When HgSnS3 (space group Cc, monoclinic) is calculated with r²SCAN, the ρ is 4.96 g/cc, the formation energy ΔEcp relative to the most competing phases is 99 meV per atom and the atomization energy per atom is 2.79 eV/atom.
When ilmenite-type MgGeO3 (space group R-3, rhombohedral) is calculated with optB86b-vdW, the ρ is 4.87 g/cc and the formation energy ΔEcp relative to the most competing phases is -9 meV per atom. As measured, it has a density of 4.97 g/cm³ (ilmenite).
When Li6ZnPb (space group R-3m, rhombohedral) is calculated with r2SCAN+rVV10, the ρ is 3.76 g/cc, the formation energy ΔEcp relative to the most competing phases is 47 meV per atom, the atomization energy per atom is 2.04 eV/atom and the DOS at the Fermi level is 0.32 per eV per atom.
We ran r2SCAN+rVV10 on Al2Te5 (space group C2/m, monoclinic) and found that its ρ is 5.03 g/cc, its formation energy ΔEcp relative to the most competing phases is -9 meV per atom and its atomization energy per atom is 3.22 eV/atom.
When Ag4Hg3Sn2Se9 (space group P1, triclinic) is calculated with r²SCAN, the ρ is 6.55 g/cc, the formation energy ΔEcp relative to the most competing phases is 19 meV per atom and the atomization energy per atom is 2.61 eV/atom.
We ran r2SCAN+rVV10 on Mg3In2Se6 (space group R3, rhombohedral) and found that its ρ is 4.23 g/cc, its formation energy ΔEcp relative to the most competing phases is 39 meV per atom and its atomization energy per atom is 3.53 eV/atom.
We ran r2SCAN+rVV10 on CaHo2Te2Se2 (space group P2/m) and found that its ρ is 6.02 g/cc and its formation energy ΔEcp relative to the most competing phases is 26 meV per atom.
We ran r2SCANh on Ag16InB15Se32 (space group I-4, tetragonal) and found that its ρ is 6.03 g/cc and its formation energy ΔEcp relative to the most competing phases is 55 meV per atom.
We ran r²SCAN on BaPbF6 (space group R-3m) and found that its ρ is 6.00 g/cc, its formation energy ΔEcp relative to the most competing phases is 12 meV per atom and its atomization energy per atom is 4.22 eV/atom.
We ran r²SCAN on SrPdGe3 (space group I4mm, tetragonal) and found that its ρ is 6.62 g/cc, its formation energy ΔEcp relative to the most competing phases is -15 meV per atom, its atomization energy per atom is 4.07 eV/atom and its DOS at the Fermi level is 0.34 per eV per atom.
We ran r2SCAN+rVV10 on AgPb15Te24 (space group P1) and found that its ρ is 7.79 g/cc, its formation energy ΔEcp relative to the most competing phases is 82 meV per atom, its atomization energy per atom is 3.03 eV/atom and its DOS at the Fermi level is 0.26 per eV per atom.
We ran r2SCAN+rVV10 on Sc3InO (space group Pm-3m) and found that its ρ is 5.11 g/cc, its formation energy ΔEcp relative to the most competing phases is -34 meV per atom, its atomization energy per atom is 5.28 eV/atom and its DOS at the Fermi level is 0.64 per eV per atom.
When PrCoSb2 (space group P4/nmm, tetragonal) is calculated with r²SCAN, the ρ is 7.64 g/cc, the formation energy ΔEcp relative to the most competing phases is 88 meV per atom and the DOS at the Fermi level is 0.39 per eV per atom.
When Ta2CrB6 (space group P6/mmm) is calculated with r2SCAN+rVV10, the ρ is 10.15 g/cc, the formation energy ΔEcp relative to the most competing phases is 31 meV per atom, the atomization energy per atom is 7.09 eV/atom and the DOS at the Fermi level is 0.20 per eV per atom.
We ran r²SCAN on Ce2NBr (space group P63/mmc) and found that its ρ is 7.03 g/cc, its formation energy ΔEcp relative to the most competing phases is 3 meV per atom, its atomization energy per atom is 5.16 eV/atom and its DOS at the Fermi level is 0.35 per eV per atom.
When ordered Hf1.5Zr2.5N (space group Ibam, orthorhombic) is calculated with r²SCAN, the ρ is 9.02 g/cc, the formation energy ΔEcp relative to the most competing phases is 110 meV per atom, the atomization energy per atom is 6.44 eV/atom and the DOS at the Fermi level is 0.83 per eV per atom.
When Ba3Nb4O12 (space group Im-3m, cubic) is calculated with r2SCAN+rVV10, the ρ is 6.13 g/cc, the formation energy ΔEcp relative to the most competing phases is 13 meV per atom, the atomization energy per atom is 6.75 eV/atom and the DOS at the Fermi level is 0.19 per eV per atom.
When ZnPtF6 (space group R-3, rhombohedral) is calculated with r2SCAN+rVV10, the ρ is 6.54 g/cc and the atomization energy per atom is 3.62 eV/atom. Experiment gives ZnPtF6 (R-3) a density of 6.31 g/cm³ (LiSbF6 type, powder).
We ran r2SCAN+rVV10 on ordered Cd0.2Zn0.8Se (space group R3m, rhombohedral) and found that its ρ is 5.42 g/cc, its formation energy ΔEcp relative to the most competing phases is 16 meV per atom and its atomization energy per atom is 2.95 eV/atom.
When Ca2FeRuSi2 (space group P-4m2, tetragonal) is calculated with r2SCAN+rVV10, the ρ is 4.24 g/cc, the formation energy ΔEcp relative to the most competing phases is 78 meV per atom, the atomization energy per atom is 4.77 eV/atom and the DOS at the Fermi level is 0.33 per eV per atom.
When La2Hf3O9 (space group C2/m, monoclinic) is calculated with r2SCAN+rVV10, the ρ is 7.86 g/cc, the formation energy ΔEcp relative to the most competing phases is 99 meV per atom and the atomization energy per atom is 7.66 eV/atom.
When La3GaN (space group Pm-3m, cubic) is calculated with r²SCAN, the ρ is 6.38 g/cc, the formation energy ΔEcp relative to the most competing phases is -34 meV per atom, the atomization energy per atom is 4.84 eV/atom and the DOS at the Fermi level is 0.45 per eV per atom.
When Heusler CuAuZn2 (space group Fm-3m, cubic) is calculated with GGA-PBEsol, the ρ is 11.66 g/cc, the formation energy ΔEcp relative to the most competing phases is 19 meV per atom and the DOS at the Fermi level is 0.24 per eV per atom.
When rhombohedral Al4C3 is calculated with r²SCAN, the ρ is 2.98 g/cc, the formation energy ΔEcp relative to the most competing phases is -220 meV per atom and the atomization energy per atom is 5.54 eV/atom. As measured, it has a density of 2.95 g/cm³ (hexagonal, 298 K).
We ran r²SCAN on Mg2CdWO6 (space group R3, rhombohedral) and found that its ρ is 6.45 g/cc, its formation energy ΔEcp relative to the most competing phases is 27 meV per atom and its atomization energy per atom is 5.36 eV/atom.
When Ba19In9N9 (space group C2/m, monoclinic) is calculated with r2SCAN+rVV10, the ρ is 5.53 g/cc, the formation energy ΔEcp relative to the most competing phases is 8 meV per atom, the atomization energy per atom is 3.62 eV/atom and the DOS at the Fermi level is 0.31 per eV per atom.
When BeCdSi2P4 (space group I-42m) is calculated with r2SCAN+rVV10, the ρ is 3.36 g/cc, the formation energy ΔEcp relative to the most competing phases is 74 meV per atom and the atomization energy per atom is 3.92 eV/atom.
We ran r2SCAN+rVV10 on ZnPt(CN)4 (space group P42/mcm) and found that its ρ is 3.20 g/cc, its formation energy ΔEcp relative to the most competing phases is 269 meV per atom and its atomization energy per atom is 5.66 eV/atom.
We ran r2SCAN+rVV10 on Ga2BiAs (space group P-4m2, tetragonal) and found that its ρ is 6.57 g/cc, its formation energy ΔEcp relative to the most competing phases is 68 meV per atom, its atomization energy per atom is 3.07 eV/atom and its DOS at the Fermi level is 0.01 per eV per atom.
We ran GGA-PBEsol on Li3As (space group P63/mmc) and found that its ρ is 2.54 g/cc and its formation energy ΔEcp relative to the most competing phases is -91 meV per atom. Measurements on it find a density of 2.42 g/cm³ (hexagonal, calculated density).
We ran r²SCAN on icosahedral boron arsenide (B6As) and found that its ρ is 3.59 g/cc, its formation energy ΔEcp relative to the most competing phases is -180 meV per atom and its atomization energy per atom is 5.90 eV/atom. In the lab, it shows a density of 3.59 g/cm³ (boron carbide type, rhombohedral, 300 K, pycnometric).
When hollandite KTi6O12 is calculated with r²SCAN, the ρ is 3.75 g/cc, the atomization energy per atom is 6.56 eV/atom and the DOS at the Fermi level is 0.377 per eV per atom.